First-principles data

When orthorhombic In4PAsSb2 (space group Amm2, #38) (at a pressure of 1 GPa) is calculated with HSE06, the calculated smallest direct gap is 0.338 eV.
When tetragonal Mn8FeCoZn2 (space group I4/mmm, #139) is calculated with PET-OMat-S (machine-learned potential) (remark: not the ground state), the volume is 12.1 Å³/atom.
When Cr2Ta2C3 (space group C2/m) is calculated with HSE03, the volume is 10.7 Å³/atom.
We ran r2SCAN on monoclinic Be2Si2P3Bi (space group C2, #5) and found that its mean distance from the Bi site to its 4 nearest neighbours is 2.521 Å.
We ran r2SCAN+rVV10 on orthorhombic RuP4 (space group C222_1, #20) (with the lattice vectors of FeP4) and found that its mean electron effective mass is 0.33 m_e.
When tetragonal V5Cu (space group P4/mmm, #123) is calculated with SevenNet-l3i5 (machine-learned potential) (remark: without LO-TO splitting), the highest zone-center phonon frequency is 221 cm-1.
When KH2I (space group P21/m) is calculated with LDA (remark: doubtful), the hole mass (harmonic mean over directions) is 1.696 m_e.
We ran PBEsol on Pd3Co2In2 (space group C2/m) (-3% biaxial strain in the (100) plane) and found that its longest distance from Pd to its first shell of neighbours is 2.965 Å and its strain normal to the (100) plane is 4.114 %.
We ran MACE-MPA-0 (machine-learned potential) on monoclinic TaAu6Ni2 (space group C2/m, #12) and found that its volume is 16.4 Å³/atom.
We ran M08-HX on tetragonal CsKSe (space group P4/nmm, #129) (with the lattice vectors of CsTlSe) and found that its calculated smallest direct gap is 4.463 eV and its median energy of the optical transitions is 8.060 eV.
We ran PET-OMat-S (machine-learned potential) on W3Ru4Ti (space group I4/mmm) and found that its formation energy is -0.03 eV/atom.
We ran LDA on cubic SrCu3Ge4O12 (space group Im-3, #204) ((001) biaxial strain, ε = +2%) and found that its net magnetic moment is 0.10 μB/atom.